Compound; Symmetry; System; Method; Remark; Result; expt.
InGa₂Al₃N₆(010) slab; Cm, monoclinic; d_slab = 14.4 Å; DFT-PBEsol; -; surface energy γ 2.08 J/m2; -
Zn2GaAl3O8; R-3m; -; PBE+D3(BJ); -; formation energy from the elements -2.49 eV/atom; -
SnGeSTe(11-20) slab; R3m, rhombohedral; d_slab = 4.1 Å; DFT-PBEsol; -; "avg. NN distance r_NN 2.559 Å; distance between the top and bottom atomic planes of the slab 2.034 Å; closest atom–atom distance 2.412 Å"; -
GeSi₃; P3m1, trigonal; -; DFT (LDA); -; theoretical band gap 0.26 eV; -
WRu; R-3m; (11-20) surface, 4.1 Å film; PET-OMat-S (machine-learned potential); -; surface energy γ 2.59 J/m2; -
BaSrPd₄As₄; C2/m, monoclinic; Sb_As defect (site 1 of 2), site fraction 1/12; DFT-PBE; -; substitution energy E_sub 0.03 eV; -
Hf₂ZrTiO₈; I-42m, tetragonal; neutral Ti_Hf defect, 24-site supercell, all Δμ = 0 relative to the elemental phases; DFT-PBEsol; doubtful; ΔE_f 1.64 eV; -
NaNbO₂(11-20) slab; P6₃/mmc, hexagonal; d_slab = 4.5 Å; DFT-PBE; -; E_vac − E_CBM 2.68 eV; -
chalcopyrite zinc germanium arsenide(110) slab; -; d_slab = 5.9 Å; DFT (LDA); -; "avg. NN distance r_NN 2.391 Å; distance between the top and bottom atomic planes of the slab 4.577 Å; closest atom–atom distance 2.338 Å"; -
ilmenite-type magnesium metagermanate; -; -; SevenNet-0 (machine-learned potential); -; formation energy from the elements -2.16 eV/atom; MgGeO3 (phase not stated): formation enthalpy = -1208.3 kJ/mol (298 K)
Bi₃AlO₆; R3, rhombohedral; Pb_Bi defect (site 3 of 3), site fraction 1/9; DFT-PBE; -; "lattice parameter along the a axis 5.799 Å; lattice parameter c 15.10 Å; ⟨d_NN⟩ (dopant site, 6-fold coordination) 2.658 Å; volumetric strain based on volume per atom 0.242 %"; -
rhombohedral bismuth ferrite; R3c, rhombohedral; neutral Bi_Fe defect, 30-atom supercell; DFT-r2SCAN; -; "total spin moment per cell 5 Bohr magnetons; highest spin magnetic moment among all atomic sites 3.981 Bohr magnetons"; -
SnSi₂CGe₂(010) slab; Imm2, orthorhombic; d_slab = 5.8 Å; DFT (LDA); -; surface energy γ 1.21 J/m2; -
PbGeCSi; R3m; -; PET-OMat-S (machine-learned potential); -; formation energy from the elements 0.57 eV/atom; -
SnGeSSe; Pm; sheet, 2 layers; HSE06@PBE; doubtful; VBM depth below vacuum 5.15 eV; -
Ga₂SeS; P3m1, trigonal; 2D form, 2 layers thick; DFT (LDA); doubtful; VBM depth below vacuum 6.06 eV; -
Pd; -; (001) film, about 10 Å thick; DFT-PBEsol; -; density of states N(E) averaged over approximately E_F ± 0.2 eV 2.195 states/eV per atom; -
Si₆CSn₃Ge₂; Cm, monoclinic; -; DFT-PBEsol; doubtful: it includes the strain energy of another functional's geometry; formation energy referenced to the Cm phases of Si₆CSn₅ and Si₆CGe₅ 55.38 meV per atom; -
Cr₂IBr₅; -; 2D form; vdW-DF2; doubtful; VBM depth below vacuum 6.21 eV; -
Mg₃SSe₂(11-20) slab; P3m1, trigonal; d_slab = 4.1 Å; PBE0@PBE; -; VBM depth below vacuum 7.14 eV; -
Pb₂TeS; R-3m, rhombohedral; biaxial ε_∥ = -1.5% in (0001) ∥ {111}_cubic; HSE06@PBE; -; "theoretical largest gap near E_F 0.711 eV; theoretical energy gap between occupied and unoccupied states 0.711 eV"; -
fluorite-type platinum dialuminide; -; Pb_Al defect, site fraction 1/16; DFT-PBE; -; density of states N(E) averaged over approximately E_F ± 0.4 eV 0.388 states/eV per atom; -
chalcopyrite zinc tin antimonide(110) slab; -; d_slab = 6.8 Å; PET-OMat-S+D3(BJ) (machine-learned potential); -; surface energy γ 0.62 J/m2; -
NbWMo2; Cmm2; (010) surface, 4.5 Å film; DFT-PBE; -; WF 4.47 eV; -
MgZnO₂; Pm, monoclinic; Sb_Mg defect (site 3 of 3), site fraction 1/6; DFT-PBE; doubtful: it includes the strain energy of another functional's geometry; substitution energy E_sub 5.41 eV; -
ScNbSi2; Pmc21; -; DFT-r2SCAN; -; density of states N(E) averaged over approximately E_F ± 0.2 eV 0.235 states/eV per atom; -
CSi₃; P-4m2, tetragonal; neutral V_Si defect (next to 2 C), Si-rich case, periodic cell with 32 atoms; PET-MAD-S 1.6 (machine-learned potential); -; ΔE_f 0.70 eV; -
KInTe2; I4/mcm; neutral K-on-In antisite, 32-atom cell; mBJ; -; "total spin moment per cell 2 Bohr magnetons; highest spin magnetic moment among all atomic sites 0.192 Bohr magnetons"; -
tantalum pentoxide(010) slab; Cmmm, orthorhombic; d_slab = 13.1 Å; DFT-PBEsol; doubtful: it includes the strain energy of another functional's geometry; surface energy γ 0.84 J/m2; -
MgCdSi₂As₄; I-4, tetragonal; Te_As defect, site fraction 1/20; DFT-r2SCAN; doubtful; substitution energy E_sub 1.21 eV; -
HZO; I4₁/a, tetragonal; neutral V_O defect, 24-atom supercell; DFT-r2SCAN; -; maximum atomic displacement in the host lattice 0.235 Å; -
germanium monosulfide; R3m, rhombohedral; -; rev-vdW-DF2; -; "C44 40.03 GPa; polycrystalline Poisson's ratio ν (Hill average) 0.232; isotropic aggregate V_P 4.457 km s⁻¹; transverse elastic wave velocity in the polycrystal 2.633 km s⁻¹; θ_D from elastic constants 314.3 K"; -